Computed values

* Au₃Zn (I4₁/acd, #142): r²SCAN L* 86, CIE 1976 a* coordinate 6, CIELAB b* 9, metric chroma C*_ab 11
* Pt2CuZn8 (Immm): r²SCAN L* 84, CIE 1976 a* coordinate 0.00, CIELAB b* 8, metric chroma C*_ab 8
* Fe₂NbTa (Fm3̄m, #225): r²SCAN L* 78, CIE 1976 a* coordinate 1, CIELAB b* -1, metric chroma C*_ab 1
* La5RhSe4 (I4/mmm): r2SCAN+rVV10 L* 56, CIE 1976 a* coordinate 1, CIELAB b* -4, metric chroma C*_ab 4
* Cu₂GaPd₃ (Cmmm, #65): r²SCAN L* 81, CIE 1976 a* coordinate -1, CIELAB b* 5, metric chroma C*_ab 5
* Sc4Ag3Sn (P4/mmm): r²SCAN L* 72, CIE 1976 a* coordinate 0.00, CIELAB b* 5, metric chroma C*_ab 5
* HfNb4Mn5 (P4/mmm): r²SCAN L* 83, CIE 1976 a* coordinate -1, CIELAB b* 1, metric chroma C*_ab 1
* Ba₂Pt₆SnZn (C2/m, #12): r²SCAN L* 77, CIE 1976 a* coordinate -1, CIELAB b* 0.00, metric chroma C*_ab 1